{"formula": "MoFePt2", "sg": "P4/mmm", "xc": "DFT (PBEsol)", "polycrystalline Poisson's ratio ν (Hill average)": 0.273, "speed of sound (longitudinal, polycrystalline) [km/s]": 5.302, "shear sound speed (polycrystalline) [km/s]": 2.965, "Debye temperature from elastic wave velocities [K]": 406.2}
{"formula": "WCo4Pt", "sg": "F-43m", "xc": "EAM (force field)", "polycrystalline Poisson's ratio ν (Hill average)": 0.347, "speed of sound (longitudinal, polycrystalline) [km/s]": 5.010, "shear sound speed (polycrystalline) [km/s]": 2.425, "Debye temperature from elastic wave velocities [K]": 349.0}
{"formula": "HfAuGa", "sg": "F-43m", "xc": "DFT (r2SCAN)", "polycrystalline Poisson's ratio ν (Hill average)": 0.314, "speed of sound (longitudinal, polycrystalline) [km/s]": 4.199, "shear sound speed (polycrystalline) [km/s]": 2.189, "Debye temperature from elastic wave velocities [K]": 268.7}
{"formula": "rocksalt zirconium monocarbide", "sg": "Fm-3m", "lab value": "Poisson's ratio 0.196, longitudinal speed of sound 8.24 km/s (298 K), Debye temperature 617 K (NaCl type, 298 K, diffraction, X-ray Debye-Waller factors)", "xc": "DFT (r2SCAN)", "polycrystalline Poisson's ratio ν (Hill average)": 0.200, "speed of sound (longitudinal, polycrystalline) [km/s]": 8.395, "shear sound speed (polycrystalline) [km/s]": 5.142, "Debye temperature from elastic wave velocities [K]": 717.2}
{"formula": "VFe2Si", "sg": "F-43m", "xc": "SevenNet-0 (machine-learned potential)", "polycrystalline Poisson's ratio ν (Hill average)": 0.438}
{"formula": "Ni8N", "sg": "Fm-3m", "xc": "SevenNet-l3i5 (machine-learned potential)", "polycrystalline Poisson's ratio ν (Hill average)": 0.388, "speed of sound (longitudinal, polycrystalline) [km/s]": 6.334, "shear sound speed (polycrystalline) [km/s]": 2.708, "Debye temperature from elastic wave velocities [K]": 416.7}
{"formula": "TaCo4Cu", "sg": "F-43m", "xc": "MACE-MPA-0 (machine-learned potential)", "polycrystalline Poisson's ratio ν (Hill average)": 0.328, "speed of sound (longitudinal, polycrystalline) [km/s]": 5.554, "shear sound speed (polycrystalline) [km/s]": 2.811, "Debye temperature from elastic wave velocities [K]": 408.8}
{"formula": "LiLuPdSi", "sg": "F-43m", "xc": "SevenNet-0 (machine-learned potential)", "polycrystalline Poisson's ratio ν (Hill average)": 0.449, "speed of sound (longitudinal, polycrystalline) [km/s]": 3.522, "shear sound speed (polycrystalline) [km/s]": 1.072, "Debye temperature from elastic wave velocities [K]": 144.0}
{"formula": "LiNbFePb", "sg": "F-43m", "xc": "SevenNet-0+D3(BJ) (machine-learned potential)", "polycrystalline Poisson's ratio ν (Hill average)": 0.376, "speed of sound (longitudinal, polycrystalline) [km/s]": 4.604, "shear sound speed (polycrystalline) [km/s]": 2.053, "Debye temperature from elastic wave velocities [K]": 282.3}